Simulation summary

TaB$_{2}$ (tantalum diboride) (P6/mmm), fluorine trapped by the boron vacancy
functional: r²SCAN
remark: not checked against measurements; the real crystal is probably full of vacancies, unlike this ideal one
log₁₀(N$_{vac}$/N$_{host}$) for a trapped F fraction of 0.5 at T = 100 °C: -25.4
log₁₀(N$_{vac}$/N$_{host}$) for a trapped F fraction of 0.5 at T = 400 °C: -14.4
log₁₀(N$_{vac}$/N$_{host}$) for a trapped F fraction of 0.5 at T = 800 °C: -9.3

amorphous Hf$_{41}$Si$_{11}$N$_{48}$ with one added Na atom, inserted into the largest voids, then relaxed, average over sites
functional: r²SCAN
remark: a learned potential made the glass
Bader partial charge of sodium at the transition state of the lowest-activation-energy hop: 0.81 e
Bader volume of Na at the saddle point of the lowest-barrier hop: 8.1 Å³
local moment on the Na atom at the top of the lowest migration barrier: 0 μB
distance between Na and the closest neighboring atom at the saddle point of the lowest-barrier jump: 2.35 Å

Ni$_{2}$Si (dinickel silicide) (Pnma), diffusion of interstitial Ar, kick-out ground state (Ar substituting for Si, the Si ejected), highest-energy transition state for diffusion along [010], 5 Ni and 3 Si neighbours of Ar, Ni atoms pushed off their sites
functional: r²SCAN
remark: rough, from a coarse k-mesh
trace of the relaxation volume tensor: 29.5 Å³

V/1T-PtS$_{2}$ monolayer with one upper-face S monovacancy (one V atom, no substrate)
functional: HSE06+rVV10 on r2SCAN+rVV10 geometries
remark: the same calculation in r2SCAN+rVV10 missed its lab check
transition-state energy for penetration relative to the free atom: -2.70 eV

alpha-quartz silicon(IV) oxide, defect pair of substitutional F on the O site and substitutional C on the Si site, total magnetization (μB): 1 for q = 0, 0 for q = -1, metastable minimum for q = -1
functional: r²SCAN
remark: it has rearranged away from the named sites; such energies were too low in their lab check
vertical photoionisation energy for electron release from charge state -1: 3.03 eV
classical (Franck-Condon) emission energy for radiative hole capture at charge -1: 3.58 eV

gas-phase reaction SiF$_{3}$NH$_{2}$ + NH$_{3}$ → SiF$_{2}$(NH$_{2}$)$_{2}$ + HF
functional: CCSD(T)//ωB97X-D3(BJ)
remark: the same calculation in ωB97M-V missed its lab check on activation energies
H(TS) − H(separated reactants) at 298 K on the singlet (S = 0) surface: 96.5 kJ mol⁻¹

gas-phase dissociative ionization e⁻ + Pt(vtms)(CO)2 → Pt(CO)2 + SiMe3(vinyl)⁺ + 2 e⁻, vtms: vinyltrimethylsilane
functional: PBE0-D3(BJ)//ωB97X-D3(BJ)
remark: not checked against measurements
0 K thermochemical threshold energy: 10.30 eV

Si-Si bond cleavage in SiH$_{2}$F-SiH$_{3}$ (a cluster model of silicon) by NH$_{2}$O⁻ in aqueous solution, explicit solvation by 3 further H2O, 1 mol dm⁻³ etchant, by an associative mechanism
functional: ωB97M-V/SMD//B3LYP-D4
remark: this method missed its lab check
Gibbs energy change ΔG for forming the prereaction complex from the separated reactants at 25 °C: 21.5 kJ mol⁻¹
free energy of intermediate 1 (adduct) at 25 °C with respect to the separated reactants: -25.9 kJ mol⁻¹
free energy of the second transition state (formation of the Si–O bond) relative to the isolated reactants at 25 °C: 10.7 kJ mol⁻¹
relative Gibbs energy of the adduct INT2 (25 °C, separated reactants as zero): 0.6 kJ mol⁻¹
ΔG$_{rel}$(TS3) vs. separated reactants, Si-Si dissociation, 25 °C: 8.7 kJ mol⁻¹
Gibbs free energy of intermediate 3 (bond cleaved, new group on the central atom) relative to the separated reactants at 25 °C: -32.8 kJ mol⁻¹

bare Si$_{0.5}$Ge$_{0.5}$(100) in the p(2×2) buckled-dimer reconstruction, etch step (*Ge)2(*SiCl)GeCl → the surface without it + GeCl2(g) (GeCl2 leaving, with its neighbour's Cl; once the site has reacted with 1 Cl2), supercell cross-section 1.22 nm²
functional: r2SCAN+rVV10
remark: for the first to leave a perfect terrace; one random arrangement of the alloy
outward dipole difference per cell, μ$_{final}$ − μ$_{initial}$, between the surfaces after and before the step, with any gaseous product desorbed: 0.26 e Å

amorphous indium zinc oxide with an atomic In:Zn ratio of 2:1, O atom (bonded to 3 In and 1 Zn; 3.46 Å from the defect) at interstitial H (charge -1; as a hydroxyl; nearest metals Zn at 2.4 Å, In at 2.5 Å, Zn at 2.8 Å, Zn at 2.8 Å and Zn at 2.9 Å)
functional: r²SCAN
remark: not checked against measurements; a learned potential made the glass; it may ionize in a larger cell; metals trap two of the electrons, and in HSE06 such forms are almost never as stable as charge +1; includes a lasting rearrangement of the glass; without the cell's charged background, about 0.2 eV higher per unit of positive charge; with the core hole its sign may differ
O 1s XPS binding energy shift (initial-state approximation) referenced to the mean of all O sites in the defect-free film: -0.48 eV
ΔE$_{B}$(O 1s, initial state) with respect to the same site in the defect-free cell: -0.33 eV

Si(111) slab with H atoms on the remaining surface sites, band of the Si-B stretch of BH2 bonded to Si (one mode per cell) at the reacting site after the step BH3(g) → BH2* + H* (at two neighbouring top atoms (bare Si and bare Si)), supercell cross-section 1.2 nm²
functional: rev-vdW-DF2
remark: not checked against measurements; the product may have lower forms
out-of-plane IR intensity per cell: 2.1 km/mol

HfZrO$_{4}$ (hafnium zirconate) (Cmmm), Ag in an interstitial position
functional: HSE
remark: a lower state may be missing; the carriers may be the host's own; less sure for a partly filled d or f shell; the host's gap may be too narrow; this method missed its lab check
(3+/2+) charge transition level above the VBM: 1.02 eV
(3+/2+) charge transition level below the CBM: 4.34 eV
(2+/1+) charge transition level above the VBM: 1.51 eV
(2+/1+) charge transition level below the CBM: 3.85 eV
(1+/1−) charge transition level above the VBM: 4.67 eV
(1+/1−) charge transition level below the CBM: 0.69 eV

bare zinc-blende ZnS(110), O atom (bonded to S and Zn of the surface; O-surface S 1.65 Å, O-surface Zn 1.99 Å) of reacted O3 (split into 3 × O (on S and Zn)), coverage 0.82 per nm²
functional: r2SCAN on r2SCAN+rVV10 geometries
remark: other products may be lower
initial-state Bader charge of O (no core hole): -1.28 e
Bader charge of O with the core hole (hole charge included): -0.78 e
increase in the adsorbate's Bader electron population with the core hole (an overestimate of the charge transfer): 0.35

low-density amorphous InGaZnO$_{4}$ (4.75 g/cm³), In atom (bonded to 5 O; 2.05 Å from the defect) at an O vacancy (charge 0; the missing O was bonded to 2 In and 1 Ga; nearest metals Ga at 1.4 Å, In at 2.0 Å, In at 2.0 Å, Ga at 3.1 Å and Zn at 3.1 Å)
functional: r²SCAN
remark: such values missed their lab check, which had only other elements; a learned potential made the glass
QCC C_Q for In-115: 206 MHz
EFG asymmetry parameter η: 0.84

SiO2 on 4H-SiC(11-20), C atom (bonded to 4 Si at 1.85 to 1.94 Å; 2.9 Å from the defect's centre; 0.7 Å into the 4H-SiC from the interface) at an O vacancy (charge 0; 2.2 Å into the amorphous SiO2 from the interface) in a stack
functional: r2SCAN ΔSCF on HSE06 geometries
remark: atoms' shifts narrowly missed their lab check; one small model of the interface
C 1s core-level shift relative to the mean binding energy inside defect-free 4H-SiC: 0.14 eV

Y-P co-doped m-HfO$_{2}$ (P21/c), 3.12 cat% Y and 3.12 cat% P, 0 GPa, Hf$_{30}$YPO$_{64}$ quasirandom supercell, single configuration
functional: HSE06 on r2SCAN+rVV10 geometries
remark: not checked against measurements
relative energy with respect to the ferroelectric Pca2_1 phase: -68.5 meV per formula unit